When I4/mmm VNi3(112) on top of F-43m BP(110) is calculated with r2SCAN+rVV10, the minimum interfacial distance is 2.04 Å and the interface dipole potential is -0.200 eV.
When 1L WS2 in contact with Pt(100) is calculated with r2SCAN+rVV10, the work per unit area to rigidly separate the interface is 1.50 J/m², the monolayer–substrate separation is 2.26 Å, the work function Φ of the contact is 5.83 eV and the change in E_vac after adding the 2D layer is -0.989 eV.
When P-3m1 La2O2S(01-11) on R-3m RbHoSe2(10-11) is calculated with r2SCAN+rVV10, the interfacial work of separation is 0.923 J/m², the minimum interfacial distance is 2.21 Å and the interface dipole potential is 0.167 eV.
We ran r2SCAN+rVV10 on P-3m1 Ta2C(0001) on Fddd TiSi2(001) and found that its interfacial work of separation is 4.84 J/m², its minimum interfacial distance is 2.52 Å and its work function difference (Ta2C minus TiSi2) is 1.32 eV.
When GeSe on WSe2 is calculated with r2SCAN+rVV10 with HSE06 band edges, the barrier height for electrons going from WSe2 to GeSe is 0.380 eV.
When P2_13 RhSi(100) on top of P4/mmm NbIr(101) is calculated with r2SCAN+rVV10, the interfacial work of separation is 3.82 J/m², the minimum interfacial distance is 2.41 Å and the work function difference (RhSi minus NbIr) is 0.278 eV.
When I4_1/amd TaBO4(110) on a P-31m SrSb2O6(11-20) substrate is calculated with r2SCAN+rVV10 with HSE06 band edges, the barrier height for holes going from TaBO4 to SrSb2O6 is 0.435 eV and the barrier height for electrons going from SrSb2O6 to TaBO4 is 0.873 eV.
When I-42m Ag2ZnSnS4(001) on a P4/nmm LaCuOSe(102) substrate is calculated with r2SCAN+rVV10 with HSE06 band edges, the barrier height for holes going from Ag2ZnSnS4 to LaCuOSe is -0.607 eV and the barrier height for electrons going from LaCuOSe to Ag2ZnSnS4 is -1.91 eV.
We ran r2SCAN+rVV10 on P2_1/c HfO2(10-1) on top of P4/mmm K2PtCl4(111) and found that its interfacial work of separation is 0.573 J/m², its minimum interfacial distance is 2.49 Å and its interface dipole potential is 0.986 eV.
We ran r2SCAN+rVV10 with HSE06 band edges on Pnma CaTiO3(001) on R-3m KPrO2(10-14) (remark: 4f levels left out) and found that its barrier height for holes going from CaTiO3 to KPrO2 is -0.533 eV and its barrier height for electrons going from KPrO2 to CaTiO3 is -1.63 eV.
When a film of Cd on a-HfO2 is calculated with r2SCAN with HSE06 band edges (remark: a learned potential made the glass; doubtful), the Schottky barrier to the valence band is 4.00 eV.
We ran r2SCAN+rVV10 with HSE06 band edges on the Pm-3m VRh3(110)/P2/c InNbO4(110) contact (remark: this method failed a lab check: a barrier's change between two metals on one substrate) and found that its Schottky barrier to the conduction band is 1.38 eV and its Schottky barrier to the valence band is 3.49 eV.
We ran a dielectric-dependent hybrid+SOC on the SrGeO3/NaxAg1−xTaO3 (x = 0.5) heterojunction on a (001) SrGeO3 substrate (remark: this method failed a lab check: barrier for electrons) and found that its barrier height for electrons going from SrGeO3 to Na0.5Ag0.5TaO3 is 1.28 eV.
When Ama2 Sr2SnS4(100) on a Fm-3m PbSe(110) substrate is calculated with r2SCAN+rVV10 with HSE06 band edges, the barrier height for holes going from Sr2SnS4 to PbSe is -1.87 eV and the barrier height for electrons going from PbSe to Sr2SnS4 is 1.41 eV.
We ran HSE06+SOC on InAs0.6875P0.3125/GaAs0.25Sb0.75 on InP(001) and found that its barrier height for electrons going from InAs0.6875P0.3125 to GaAs0.25Sb0.75 is 0.638 eV, its barrier height for holes going from InAs0.6875P0.3125 to GaAs0.25Sb0.75 is -0.634 eV, its computed bandgap of InAs0.6875P0.3125 is 0.631 eV and its computed bandgap of GaAs0.25Sb0.75 is 0.634 eV.
We ran r2SCAN+rVV10 with HSE06 band edges on the I4_1md NbP(001)/I4_1/a ZrGeO4(001) contact (remark: this method failed a lab check: a barrier's change between two metals on one substrate) and found that its Schottky barrier to the conduction band is 0.582 eV and its Schottky barrier to the valence band is 5.24 eV.